Calculated properties

NbSeBr3 (P2/c, No. 13) by r²SCAN+rVV10 → magnetic moment 0.00 μB per atom
MnF4 (Pna21) by r²SCAN+U → volume 11.4 Å³ per atom
Pb2HgF6 (P21/c) by DFT (PBEsol) → volume 16.4 Å³ per atom
Sn2Pt3CoSe12 (P2/m, No. 10) by r²SCAN+rVV10 → volume 22.1 Å³ per atom
OsGaSr2O6 (P4/mmm, No. 123), spins: c by r²SCAN with spin-orbit coupling → band gap by r2SCAN with spin-orbit coupling 0.77 eV
Nb3SeBr7 (P3m1, No. 156) by r²SCAN+rVV10 → formation energy -1.16 eV per atom
BaY2NiO5 (Immm) by DFT (r2SCAN) → shear modulus 76 GPa, Young's modulus 195 GPa
CrGaZnO4 (Imma, No. 74) by r²SCAN+U → calculated least direct gap 3.16 eV
CeCo3P2 (P6/mmm) by DFT (r2SCAN) (remark: the magnetic order is undecided) → magnetic moment 0.12 μB per atom
MgSc2H6 (P-3m1, No. 164) by DFT (r2SCAN) → density 2.48 g/cm³, energy above competing phases 35 meV/atom, cohesive energy 3.20 eV/atom, states at Fermi level 0.32 per eV per atom
Ruddlesden-Popper SnBa2O4 by G₀W₀@r²SCAN, before the exciton → calculated band gap by G0W0, before the exciton 4.80 eV
Fe3O4 (Pmma, No. 51) by r²SCAN+U (remark: the magnetic order is undecided) → largest atomic moment 3.91 μB, magnetisation 0.60 T, lead of parallel spins over the best other order -158 meV per magnetic atom; vs measured: Fe3O4 (Fd-3m): ordered moment = 3.82 μB (single crystal, for Fe, 298 K, A (tetrahedral) site, 1.2% Ti, room temperature uncertain); Fe3O4 (magnetite, Fd-3m): saturation magnetisation = 0.603 T (298 K)